Computed values

Fe2Ra3O7 (Ccce) / r2SCAN+U / mean atomic volume: 15 A^3/atom
NaB2F7 (C2) / GGA-PBE / calculated density: 2.03 g/cm³ / formation energy with respect to competing phases: 1 meV atom⁻¹ / E_coh: 5.07 eV per atom
Al6NiSc (R-3m) / r²SCAN / E_form: -0.2 eV per atom
MoLuF6 (P4/m) / r²SCAN / magnetization M: 0.0 Bohr magnetons per atom
Ba3BiO3I3 (P21/m) / HSE / calculated band gap: 4.3 eV
TiFeCl4 (C2/m) / r2SCAN+U+rVV10 / largest atom-resolved magnetic moment: 3.61 μ_B / magnetization: 0.00 T / magnetic energy difference ΔE = E_other − EFM (lowest-energy other order): -21 meV per magnetic atom
Al2RbAsO6 (P-31m) / r2SCAN+rVV10 / calculated band gap: 4.6 eV
MoKO2 (R-3m) / r2SCAN+U / calculated density: 5.03 g/cm³ / formation energy with respect to competing phases: 5 meV atom⁻¹